With GFN1-xTB (tight binding), we obtain for wurtzite boron phosphide (biaxially strained by +1% in the (0001) plane) a strain energy E_s of 3.119 meV atom⁻¹ and a mean biaxial stress (tension positive) of 4.100 GPa.

Calculations on zinc-blende cadmium sulfide (biaxially strained by +1% in the (111) plane) with MACE-MPA-0 (machine-learned potential) yield a strain energy E_s of 1.428 meV atom⁻¹ and a mean biaxial stress (tension positive) of 0.866 GPa.

Calculations on CsAu (Pm-3m) (+0.5% biaxial strain in the (001) plane) with PBEsol+D3(BJ) yield a strain energy E_s of 0.094 meV atom⁻¹ and a mean biaxial stress (tension positive) of 0.105 GPa.

Calculations on GeSi3 (P-4m2) (+2.4% biaxial strain in the (110) plane) with r²SCAN yield a strain energy E_s of 12.29 meV atom⁻¹ and a mean biaxial stress (tension positive) of 3.911 GPa.